Computed values

formula & symmetry & method & first-step gravimetric water uptake from ice, relative to the starting solid [%] \\
\hline
V2SiO5 & P-1 & DFT-r2SCAN & 8.6 \\